Formula & Symmetry & Case & Method & Remark & κph at 300 K for a 20 nm phonon-boundary scattering length [W/m·K] & κph at 300 K for a 100 nm phonon-boundary scattering length [W/m·K] & κph at 300 K for a 1000 nm phonon-boundary scattering length [W/m·K] \\
\hline
4H-SiC & P63mc & W on Si's site, 4H polytype, quasi-cubic (k) Si site, charge +2, no free-carrier scattering, 1e20 defects/cm³, averaged over directions & PBEsol (partly with r2SCAN force constants) + T-matrix and Boltzmann transport & the same calculation in r2SCAN missed its lab check on dopants that give free carriers; the defect's scattering is probably a little low; from a small supercell, whose images affect the defect strongly & 23.6 & 46.1 & 67.4 \\